[rev-vdW-DF2] A15 Mo3Ge: E_f = -0.15 eV/atom; vs experimental value: formation enthalpy -21 kJ/mol
[HSE] WTe2F [R-3m] (remark: doubtful: it includes the strain energy of another functional's geometry): E_f = -0.19 eV/atom
[r²SCAN+rVV10] NiTe2 [Cmcm]: E_f = -0.18 eV/atom; vs experimental value: NiTe2 (P-3m1): formation enthalpy -21 kcal/mol (298 K)
[HSE] Nb2W4C3N3 [P3m1]: E_f = -0.41 eV/atom
[GGA-PBEsol] HfIr8 [I4/mmm]: E_f = -0.26 eV/atom
[MACE-MPA-0 (machine-learned potential)] Hf4MoCN4 [I4mm]: E_f = -1.41 eV/atom
[MS-PBEl] LaRuIrAsP [C222]: E_f = -0.89 eV/atom
[r²SCAN] Cr3RuAl4 [P4/mmm]: E_f = -0.31 eV/atom